Calculated properties

r²SCAN gives a Ga substitutional on Zn (next to 4 Ir and 6 Zn) in monoclinic SrIr5Zn7 intermetallic [C2, no. 5] (1 in 14) a substitution energy of -0.37 eV.